DFT results

ScTi2Mn in F-43m, no spin by DFT-r2SCAN -> volume 16 Å³ per atom